HSE06-D3(BJ)//r2SCAN+rVV10 with a ωB97M-V cluster correction predicts that the etch step (*O)3Si(OH) + HF(g) + NH3(g) → (*O)3SiF + H2O(g) + NH3(g) (HF replacing OH, with NH3 as the proton's relay) on α-quartz SiO2(10-10) with 7.6 vicinal silanols per 100 Å² (1.31 nm² supercell) (remark: r2SCAN+rVV10 missed its lab check on barriers; a higher saddle may lie on the way; the saddle covers only a later part of the step) has a ΔETS vs. isolated reactants of -0.41 eV.
r2SCAN+rVV10 predicts that clean GaAs(110) with adsorbed N2O (molecular adsorbate, areal density 0.74 nm⁻²) (remark: at best metastable, as a reacted form is lower in r2SCAN+rVV10) has a net Bader charge of the adsorbate of -0.03 e and an adsorption-induced vacuum level shift of -0.21 eV.
RPBE//r2SCAN+rVV10 gives the etch step (*N)2(*NH)SiF + HF(g) + HF(g) → (*N)2SiF2 + *NH2 + HF(g) (HF breaking the Si-N back bond (to *NH), with a second HF as the proton's relay) on amorphous Si3N4 with 4.3 NH2 and 4.3 NH per nm² (at the Si that starts bonded to F at 1.61, N at 1.70, N at 1.78 and N at 1.82 Å, whose 1.70 Å bond breaks, 1.16 nm² cell) (remark: not checked against measurements; a proton is already shared or passed in the adsorbed state; one patch of a glass that a learned potential made; one site of one small amorphous model; the surface is metastable, as it has a lower form) a simultaneous adsorption energy of both reactant molecules (below zero when bound) of -1.06 eV.
LAK on r2SCAN geometries gives a Ga atom (bonded to 4 O; 3.44 Å from the defect) (the lower in coupling of 2 such) at an O vacancy with one H 2.2 Å away (charge -1; as H on metal; the missing O was bonded to 3 Ga; the metals nearest to the vacant site are Ga at 1.5 Å, Ga at 1.6 Å, Ga at 2.2 Å, In at 3.2 Å and Ga at 3.4 Å) in amorphous In-Ga oxide (In:Ga = 1:5) (remark: such values missed their lab check; a learned potential made the glass; metals trap two of the electrons, and in HSE06 such forms are almost never as stable as charge +1; the sign means little, as η is near 1) a gallium-71 quadrupolar coupling C_Q of -8.5 MHz.
r2SCAN+rVV10 gives Ta/Au(111) (single adatom, 1.5% biaxial tensile strain) (remark: this method missed its lab check on metal adatoms; one such structure, met by chance) an atomic adsorption energy with respect to the isolated atom, once incorporated into or reconstructing the surface of -6.283 eV.
ωB97M-V//ωB97X-D3(BJ) predicts that gaseous Co(CO)2(NO)(NMe3) (name: dicarbonyl(nitrosyl)(trimethylamine)cobalt) (remark: spin-contaminated) has a ΔE_relax (cation, neutral geometry → cation geometry) of -0.57 eV.
r2SCAN on r2SCAN+rVV10 geometries predicts that a C atom (bonded to 3 H and N; C-N 1.48 Å; one of 2 alike) of intact adsorbed Ta(NMe2)5 on pristine NiSi(010) in the Pnma setting with b as the smallest lattice parameter (coverage = 0.44/nm2) (remark: the thin slab distorts; the surface is metastable, as it has a lower form; at best metastable, as a reacted form is lower) has a Bader effective charge of carbon in the ground state of 0.25 e, a Q_Bader of C (final state, incl. core-hole charge) of -0.79 e and a Bader electrons gained by the adsorbate upon core-hole creation (overestimates the charge transfer) of 0.45.
DFT (r2SCAN) gives K_Si in TaSi2 [P6_222, No. 180] a net Bader charge of potassium of 0.45 e, a local magnetic moment on K of 0 μ_B, a defect relaxation volume of 15.7 Å^3, a d_min(K-Si) of 2.75 Å and a d_min(K-Ta) of 2.78 Å.
r2SCAN on HSE06 geometries gives P on C's site next to Sc on Si's site in 4H-SiC [P63mc] (4H polytype, charge +1, spin 1/2, on the quasi-cubic site of C and the quasi-cubic site of Si, about Cs symmetry, nucleus: C with 4 Si at 1.87 to 1.90 Å, 2.77 Å from the atom with the most spin, mean of 2 alike) a spin-up minus spin-down electron count in the atom's Voronoi cell of 0.068 electrons.
rev-vdW-DF2 gives the band of the symmetric Rh-Si stretch of SiH bonded to three Rh (one mode per cell) at the reacting site after the step SiH2Cl* → SiH2* + Cl* (earlier: SiH2Cl2 dissociates at its bond to Cl) on clean Rh(111) surface (1.0 nm² supercell) (remark: not checked against measurements; the product may have lower forms) an IIR per cell (E ⊥ surface) of 2.3 km/mol.
DFT (r2SCAN) gives an In atom (bonded to 6 O; 3.19 Å from the defect) at an O vacancy holding one H (charge +1; as H on metal; the missing O was bonded to 1 Ga and 3 Zn; nearest metals Ga at 1.8 Å, Zn at 2.1 Å, Zn at 2.4 Å, Zn at 2.5 Å and In at 3.2 Å) in amorphous phase of In-Ga-Zn-O with 3:2:1 cation stoichiometry (remark: not checked against measurements; a learned potential made the glass; without the cell's charged background, about 0.2 eV higher per unit of positive charge; with the core hole its sign may differ) an initial-state indium 1s core-electron binding energy minus its mean value in the film without defects of 0.11 eV and a defect-induced initial-state shift in the In 1s binding energy of the same atom of 0.08 eV.
PBEsol on HSE06 geometries predicts that an O vacancy with 2 N in place of 2 O beside it (charge 0; 1.3 Å into the amorphous InGaZnO4 from the interface; nearest its centre are Zn at 0.9 Å, N at 1.5 Å and N at 2.1 Å) in a stack of simulation model 2 of a non-crystalline SiO2 layer over non-crystalline InGaZnO4 (remark: atoms' shifts narrowly missed their lab check; one small model of the interface; includes a wider rearrangement of the stack; atoms move off their sites) has a defect-induced initial-state ΔEB(Zn 2p) for one atom at a distance of 0.9 Å from the defect center of 0.29 eV, a defect-induced initial-state ΔEB(Zn 2p) for one atom at a distance of 2.4 Å from the defect center of 0.05 eV, a defect-induced initial-state ΔEB(In 3d) for one atom at a distance of 2.8 Å from the defect center of 0.28 eV, a defect-induced initial-state ΔEB(O 1s) for one atom at a distance of 2.9 Å from the defect center of -0.46 eV, a defect-induced initial-state ΔEB(Si 2p) for one atom at a distance of 2.9 Å from the defect center of -0.48 eV and a defect-induced initial-state ΔEB(O 1s) for one atom at a distance of 3.1 Å from the defect center of -0.26 eV.
DD-r2SCAN gives Re on Al's site in alpha-Al2O3 [R-3c] (net spin 0 μB at charge +4 and 1 μB at charge +3) (remark: an unsure charge correction; the carrier changes its orbital on the way; such barriers missed their lab check, and real ones can be far lower) a classical hole capture barrier at charge +3 from the configuration coordinate diagram of 0.00 eV and a Marcus barrier for hole capture in charge state +3 of 0.00 eV.
r2SCAN+rVV10 predicts that the etch step (*Ge)2(*SiH)Ge• + CH2F2(g) → (*Ge)2(*SiH)GeF + CH2F(g) (the dangling bond taking F from CH2F2) on Si0.5Ge0.5(100)-(2×1), with one H on each dimer atom (1.22 nm² cell) (remark: one random arrangement of the alloy) has a Δμz per cell (TS − initial surface, z pointing out of the surface) of 0.32 e Å, a Hirshfeld charge on the reacting Ge atom at the transition state of 0.10 e, a Hirshfeld charge on the reacting C atom at the transition state of 0.11 e, a Hirshfeld charge on the reacting F atom at the transition state of -0.19 e and an outward surface dipole change per cell from before to after the step, with any gas-phase product removed of -0.21 e Å.
r2SCAN with half a core hole predicts that an O atom (neighbours Zn at 1.84 Å (which has 4 O), Zn at 1.98 Å (4 O), Zn at 1.99 Å (4 O), Zn at 2.09 Å (4 O)) in Ga-Zn-O in the amorphous phase (Ga:Zn at. ratio 1:5) (quenched structure 5, no defects, broadening of 1 eV, energy axis shifted so the ZnO peak matches experiment) (remark: not checked against measurements; a learned potential made the glass) has an O K-edge absorption cross section at the 1st of 3 peaks of 1.20 Mb, an O K-edge XANES peak height (absolute cross section, 2nd of 3 peaks) of 0.82 Mb and an O K-edge XAS peak height (absolute cross section, 3rd of 3 peaks) of 0.49 Mb.
r2SCAN+rVV10//rev-vdW-DF2 predicts that CH3OH* → CH3O* + H* on Mo(321) precovered with 10.8 F/nm² (1.11 nm² surface supercell) (remark: the same calculation in rev-vdW-DF2 missed its lab check on clean surfaces' barriers) has an activation energy from the adsorbed reactant of 0.58 eV, a reverse reaction barrier with respect to separately adsorbed products of 1.61 eV and a coverage-induced shift of the transition-state energy from its clean-surface value, both relative to the gas phase of 0.68 eV.